First-principles data

Compound  System  Theory  Remark  Mean phonon-defect scattering rate from the mass change alone (2 THz) [ns⁻¹]  Mean phonon-defect scattering rate from the mass change alone (3 THz) [ns⁻¹]  Mean phonon-defect scattering rate from the mass change alone (4 THz) [ns⁻¹]  Mean phonon-defect scattering rate from the mass change alone (6 THz) [ns⁻¹]  Mean phonon-defect scattering rate from the mass change alone (8 THz) [ns⁻¹]  Mean phonon-defect scattering rate from the mass change alone (12 THz) [ns⁻¹]
3C-SiC  Mg_C defect, charge state +4, off-site Mg (interstitial–vacancy-like), free-carrier scattering neglected, defect concentration 1×10²⁰ cm⁻³  HSE06 (partly with r²SCAN force constants) + T-matrix and Boltzmann transport  the same calculation in r2SCAN missed its lab check on dopants that give free carriers; from a small supercell, whose images affect the defect strongly  0.013  0.070  0.25  1.7  9.1  7.7